First-principles data

formula & space group & case & functional & remark & core-level Y 3d binding-energy shift (relative to the same site in the perfect crystal) [eV] & core-level Y 3d binding-energy shift (relative to the mean over Y's sites in the perfect crystal) [eV] & initial-state part of the Y 3d shift (relative to the same site in the perfect crystal) [eV] & final-state (screening) part of the Y 3d shift (relative to the same site in the perfect crystal) [eV] \\
\hline
cubic Y2O3 & Ia-3 & Si on Y's site next to interstitial O, charge +1, on the Y site with 6 O at 2.25 to 2.33 Å, atom: Y with 7 O at 2.23 to 2.62 Å, 2.6 Å from the defect & r2SCAN ΔSCF & such values missed their lab check, which had only other elements & 0.38 & 0.35 & 0.38 & 0.00 \\